Calculated properties

According to r2SCAN on HSE06 geometries, the point defect Tc_{Ge} in rutile GeO2 (P42/mnm, no. 136) (charge 0, spin 3/2, about D2h symmetry, nucleus: Tc with 6 O at 1.97 to 1.98 Å, part of the defect and with the most spin) (remark: not checked against measurements) has a ⁹⁹Tc nuclear quadrupole coupling constant (NQCC), eQV_zz/h of -16.0 MHz.
At the HSE06+rVV10 on r2SCAN+rVV10 geometries level, Y single atom + V_Se(top) + V_Se(bottom), nearest pair, in free-standing 1T-PtSe2 monolayer (remark: not checked against measurements; a trap on the path costs more to leave; leaving the opening costs more) shows an energy barrier for passing through the monolayer from the landing site of 0.47 eV.
At the rev-vdW-DF2 level, a 6-atom iron nucleus on the clean GaAs(110) surface (lowest total energy among the structures sampled, no cluster-surface reaction) (remark: the same calculation in r2SCAN+rVV10 missed its lab check; a larger cell may hold a lower, longer shape; rests on an intact structure that is metastable against reacting with the surface) shows a binding energy per atom relative to isolated adatoms (positive = bound) of 0.66 eV, an energy to remove one atom from the cluster as an isolated adatom of 1.03 eV, an energy per atom relative to the bulk metal of 1.47 eV, an E_bind per atom, free-atom reference (positive = stable) of 3.56 eV and a fragmentation energy, N → 3 + 3 atoms, both fragments adsorbed of 1.18 eV.
At the HSE06 ΔSCF on r2SCAN+rVV10 geometries level, a surface Zr atom (bonded to 6 O; 0.9 Å below the adsorbate-free surface's top heavy atom) beside reacted SiMe3Cl (split into C3H9Si (on O) and Cl (on Zr)) on clean (001)-oriented monoclinic ZrO2 surface (θ = 0.93 nm⁻²) (remark: its lab check passed, but had no case like this; the surface is metastable, as it has a lower form; other products may be lower; less sure for a transition metal in a compound) shows a XPS chemical shift of Zr 3d5/2 from the substrate component of 0.01 eV.
At the r²SCAN level, C diffusion along the coincidence interface of Mo(110) with Si-terminated 3C-SiC(111) (lattices matched 6:5 by surface cells, in-plane rotation 19.5°, SiC lattice strained to fit by 2.3% and 0.2%) (remark: this method missed its lab check; an idealized interface) shows a segregation energy from the energetically most favorable site in bulk molybdenum (negative if exothermic) of -1.55 eV.
At the HISS level, the F_{N}–Mn_{Ga} complex in wurtzite GaN (P63mc, no. 186) (spin state with total moment 4 μB for defect charge 0 and 5 μB for defect charge -1) (remark: one charge is never the lowest (negative U); may be a broken-symmetry spin state; it has rearranged away from the named sites; such barriers missed their lab check, and real ones can be far lower) shows a classical activation energy for electron capture at charge 0, from the CC diagram of 0.08 eV, a nonradiative electron capture barrier in the Marcus approximation, charge state 0 before capture of 0.08 eV and an E_b (Marcus), hole capture, q = -1 of 0.93 eV.
According to HSE06, an O atom (bonded to 2 Si at 1.61 to 1.65 Å with an angle of 153°; 2.4 Å from the defect's centre; 0.3 Å into the amorphous Si4O5N2 from the interface) at interstitial H (charge -1; 1.0 Å into the Si from the interface) in a stack of Si4O5N2-on-silicon system with (001) substrate orientation (remark: one small model of the interface; a bond of the stack has broken) has an IAO atomic charge of oxygen in the electronic ground state of -0.91 e.
According to r2SCAN+rVV10, HBr-adsorbed β-Si3N4(10-10) (4.5 molecules/nm², initially bare) (lateral cell area of 1.32 nm²) (remark: a rebuilt layer, which a real surface needn't reach; from a provisional projection) has an ICOHP(Br-Si), mean for added Br bonded to 1 Si of -6.32 eV and an average covalent bond order ICOBI between Br and Si for newly added Br bonded to 1 Si of 0.85.
At the r²SCAN level, tetragonal O2Ti (I41/amd, no. 141) (anatase structure) shows a Bader charge of O on the site beside 3 Ti of -1.18 e and a Bader charge of Ti on the site beside 6 O of 2.37 e.
At the r2SCAN+rVV10 level, the reaction Zn-O + H2 → Zn-H + H-O of one molecule with one Zn-O bond in ZnSnO3 in non-crystalline form (at one 2.07 Å bond picked for a low transition state, with the attacked Zn bonded to 4 O, and the leaving O to 3 Zn and 1 Sn at angles of 97°, 111° and 125° to the bond, with the molecule beside it, before it reacts) (remark: a learned potential made the glass; other bonds change too) shows a Bader atomic charge Q of the attacked zinc centre of 1.33 e, a net Bader charge on the departing O of -1.23 e, a q_Bader(attacking H of the molecule) of -0.08 e and a Bader effective charge of the H atom that undergoes transfer of 0.08 e.
According to RPBE on r2SCAN geometries, Ag dissolved in orthorhombic RhSi (Pnma, no. 62) (chemical-potential range limited by precipitation of the pure elements or by vacancies forming spontaneously, without other compounds as competing phases) (remark: the same calculation in r2SCAN missed its lab check; this route is in doubt) has an equilibrium activation energy for diffusion by the Rh vacancy mechanism, relative to its most stable site (Rh-rich limit) of 5.74 eV and a Q (V_Rh mechanism, equilibrium, Si-rich, from the most stable site) of 3.63 eV.
According to RPBE//rev-vdW-DF2, the dissociation of adsorbed AlH(CH3)F into adsorbed Al(CH3)F and H on the Al/Ru-terminated RuAl(110) surface (remark: this method puts whole depositions too far uphill) has a reaction energy with each species adsorbed separately of 0.16 eV.
At the rev-vdW-DF2 level, the SiH2Cl2* → SiHCl2* + H* step on CsCl-type RuSi(110) with Ru/Si termination and a tmm precoverage of 2.1 nm⁻² (0.97 nm² cell, tmm: trimethylenemethane) (remark: this method missed its lab check on clean surfaces' barriers; the surface itself rearranges; the layer rearranges into a higher form than its reference, and a lower one may exist) shows a reverse barrier referenced to the products adsorbed separately of 0.76 eV, an apparent activation barrier, referenced to the gas-phase reactant of -1.07 eV and a change in apparent activation energy relative to the clean surface, both measured from the gas phase of 0.33 eV.
According to HSE06 on r2SCAN geometries, a Zn atom (bonded to 4 O; 2.85 Å from the defect) at interstitial H (charge +1; as a hydroxyl; nearest metals Zn at 2.3 Å, Zn at 2.4 Å, Zn at 2.8 Å, Zn at 2.8 Å and Zn at 2.8 Å) in a-InZnO (In:Zn = 1:5) (remark: such values missed their lab check; a learned potential made the glass) has a ⁶⁷Zn NMR quadrupolar coupling parameter C_Q of -16.9 MHz.
According to DD-PBE0 on HSE06 geometries, the P_{Si}–V_{O} complex in hafnon (HfO4Si) (charge 0, spin 1/2, about Cs symmetry, nucleus: Si with 4 O at 1.63 Å, 7.21 Å from the atom with the most spin) (remark: this charge is never the stable one) has a N↑ − N↓ in the atom's Voronoi cell of 0.002 electrons.
According to binary-encounter-Bethe (BEB) theory on G0W0 levels//ωB97X-D3(BJ), gaseous Sn(SH)3 (name: tris(sulfanyl)tin) (remark: this method missed its lab check) has a maximum total electron-impact ionization cross section of 17.4 Å².
At the r2SCAN+rVV10 level, the etch step (*O)2SiF2 + HF(g) → (*O)SiF3 + *OH (HF breaking the Si-O back bond, with a neighbouring group of the surface as the proton's relay; once the site has reacted with 1 HF) on α-cristobalite SiO2(101) with a surface NH2 density of 4.9 nm⁻² (periodic slab with a lateral area of 1.63 nm²) (remark: the surface is metastable, as it has a lower form; charges from the smooth valence density) shows a q_Bader summed over the atoms from the gas (adsorbed product state) of -0.37 e.
According to LAK on r2SCAN geometries, an In atom (bonded to 6 O; 3.56 Å from the defect) at interstitial H (charge -1; as H on metal; nearest metals In at 1.8 Å, Zn at 2.7 Å, In at 2.9 Å, In at 3.3 Å and Ga at 3.3 Å) in amorphous oxide with a metal composition of In:Ga:Zn = 10:1:1 (remark: such values missed their lab check, which had only other elements; a learned potential made the glass; the structure isn't a minimum in HSE06; usually not the lowest form at this charge) has a ¹¹⁵In nuclear quadrupole coupling constant (C_Q) of -231 MHz.
At the r2SCAN+rVV10 level, the etch step *Ga + *OH + HCl(g) → *Ga-Cl + H2O(g) (HCl turning OH into H2O; once the site has reacted with 1 HCl) on unpassivated β-Ga2O3 (010) surface (periodic slab with a lateral area of 1.37 nm²) (remark: the surface is metastable, as it has a lower form) shows a top of the slab's occupied states relative to vacuum at the end of the step, with any evolved gas removed of -6.74 eV, an E_LUMO − E_vac of the slab (after the step, any gaseous product desorbed) of -4.89 eV and a change in perpendicular dipole moment per cell from the starting surface to the end of the step (positive towards the vacuum, any evolved gas removed) of -0.15 e Å.
According to transition-state theory on r2SCAN+rVV10, the reaction Hf-O + H2 → Hf-H + H-O of one molecule with one Hf-O bond in HfAl2O5 in non-crystalline form (one site chosen for a low-lying TS, d(Hf–O) = 1.93 Å, ∠Hf–O–Hf = 150°, 7 O on the attacked Hf, 2 Hf on the leaving O) (remark: not checked against measurements; a learned potential made the glass; the search is unsure in glasses with a metal; rough, as the saddle's unstable mode wasn't resolved; the attacked bond doesn't fully break; no tunnelling or back reaction) has a log10 rate coefficient (s⁻¹, molecule already at the bond, 400 °C) of 6.2, a log10 of the rate in s⁻¹, normalized per bond, at the equilibrium gas loading for 1 bar and 400 °C of -5.0, a log10 rate coefficient (s⁻¹, molecule already at the bond, 900 °C) of 8.7 and a log10 of the rate in s⁻¹, normalized per bond, at the equilibrium gas loading for 1 bar and 900 °C of -0.3.
According to r2SCAN on r2SCAN+rVV10 geometries, the adsorbed product of the step O-H* + SiH2(NEt2)2 → O-SiH2(NEt2)* + HNEt2 on hydroxylated monoclinic HfO2(-111) slab carrying 2.3 terminal OH groups, 2.3 bridging OH groups and 2.3 H2O molecules per square nanometer of surface (θ = 0.76 nm⁻²) (remark: the product may have lower forms) has a vacuum level with the adsorbate relative to that of the adsorbate-free surface of -0.32 eV.
According to RPBE on rescaled r2SCAN geometries, cleavage along a (111) plane doped with Ag at Cu sites in cubic Cu (Fm-3m, no. 225) (18.09 Ag atoms/nm² (1 per primitive in-plane cell), charge-neutral supercell, cleaved between atomic layers 2.06 Å apart) (remark: not checked against measurements) has an ideal work of separation to form two relaxed surfaces of 1.402 J m-2.
According to rev-vdW-DF2//r2SCAN+rVV10, the reaction Al(CH3)2* → AlCH3* + CH3* (decomposition of an adsorbed fragment; the group's CH3 moves to a surface Al atom that is bonded to its site, and its Al atom bonds to a surface As atom that is two bonds from its site) at two bonded surface atoms (Al-CH3 and As-Al(CH3)2) on otherwise bare AlAs(110) (1.36 nm² slab cell) (remark: not checked against measurements; the surface rearranged as it relaxed) has a reaction energy (ΔE_rxn) of 0.03 eV and a ΔE_r to the product at the lowest-energy site found of -0.07 eV.
At the PBE0-D3(BJ)//ωB97X-D3(BJ) level, the exchange reaction WOF4(g) + SiCl4(g) → WOClF3(g) + SiCl3F(g) (remark: not checked against measurements; part of the path wasn't followed, so the barrier may be higher) shows an enthalpy of the singlet transition state relative to the separated reactants at 298 K of 73.0 kJ/mol.